Computed values

| formula | system | method | remark | result |
|---|---|---|---|---|
| V_O–H complex near the a-HfO2/a-In3GaZn2O8 interface | 0.0 Å into the amorphous HfO2 from interface 2 | DFT-r2SCAN | one site in one model; includes a wider rearrangement of the stack; a lower structure may be missing; the passivant doesn't stay bonded at the defect; not checked against measurements | binding energy of H relative to interstitial H at 5.6 Å into the amorphous HfO2, positive for bound, EF at the a-In3GaZn2O8 VBM 0.14 eV; E_bind (> 0 if bound) relative to interstitial H 5.6 Å into amorphous HfO2, EF at mid-gap (a-In3GaZn2O8) 0.14 eV; hydrogen binding energy with respect to interstitial H 5.6 Å into amorphous HfO2 (positive = bound), Fermi level at the conduction-band minimum of amorphous In3GaZn2O8 0.14 eV |
| gas-phase dissociation Ga(tBu)3 → Ga(tBu)2 + tBu | - | B2GP-PLYP-D3(BJ)//ωB97X-D3(BJ) | not checked against measurements | BDE(0 K) 2.57 eV |
| a-InGaZnO (In:Ga:Zn = 1:3:6) | H atom (neighbours Ga at 1.59 Å (which has 3 O), Zn at 1.72 Å (4 O); nearest O at 2.29 and 2.48 Å) at an O vacancy holding one H (charge 0; as H on metal; the missing O was bonded to 1 Ga and 3 Zn; nearest metals Zn at 1.6 Å, Zn at 1.7 Å, Zn at 1.8 Å, Zn at 3.5 Å and Zn at 3.5 Å) | LAK on r2SCAN geometries | a learned potential made the glass; this form is never the stable one in HSE06 | Ns↑ − Ns↓ in the atom's PAW sphere 0.004 electrons |
| GeBr2 + F⁻ channel of DEA to gaseous GeFBr2 | - | ωB97M-V//ωB97X-D3(BJ) | not checked against measurements | thermodynamic threshold (T = 0 K) -0.10 eV |
| pristine am-InGaZnO4 surface | C atom (bonded to 3 C and Ru; one of 2 alike) of intact adsorbed Ru(EtCp)2, coverage 0.86 per nm² | r2SCAN+rVV10 | one small patch, and a learned potential made the glass; a bond of the surface opens | smallest bonded C–C distance 1.42 Å; largest bonded C–C distance 1.50 Å; carbon–ruthenium bond length 2.20 Å; height relative to the topmost heavy atom of the surface before adsorption 2.5 Å |
| clean Ru(0001) vs. amorphous SiO2 with 4.1 OH/nm² | initial uptake of tricarbonyl(1,3-cyclohexadiene)ruthenium after the inhibitor aniline (100 Pa; a full layer wherever it stays), precursor at 10 Pa | transition-state theory on rev-vdW-DF2//r2SCAN+rVV10 (no better than guessing on published processes) | this method missed its lab check on sticking probabilities; first steps on ideal surfaces, not a film's selectivity; one patch of a glass that a learned potential made; the limits are for a further step that takes 1 s or no time; the slab has a lower form; this approach missed its lab check on selectivity; uptake on Ru(0001) is rough; uptake on SiO2 may be too low | lower bound on the uptake rate on Ru(0001) relative to that on SiO2 at 150 °C, as log10 5.1; lower bound on the uptake rate on Ru(0001) relative to that on SiO2 at 250 °C, as log10 5.2; lower bound on the uptake rate on Ru(0001) relative to that on SiO2 at 350 °C, as log10 5.3; orders of magnitude by which uptake on Ru(0001) is faster than on SiO2 at 150 °C, upper limit 14.5; orders of magnitude by which uptake on Ru(0001) is faster than on SiO2 at 250 °C, upper limit 14.6; orders of magnitude by which uptake on Ru(0001) is faster than on SiO2 at 350 °C, upper limit 12.9 |
| amorphous indium-zinc oxide (1:5 In:Zn) | O atom (bonded to 1 In and 3 Zn at 1.92 to 2.11 Å), defect-free, quenched sample 1 | HSE06 on r2SCAN geometries | such values missed their lab check; a learned potential made the glass | ¹⁷O C_Q -1.94 MHz |
| N vacancy in an m-HfO2(010) stack contacted on both sides by TiN(001) electrodes | 4.2 Å inside the electrode from interface 1, at a site bonded to 6 Ti, 9.4×10¹³ per cm² | LAK | one site in one model; only its sign was checked against measurements | electron barrier shift (positive for an increase in effective work function) 0.01 eV |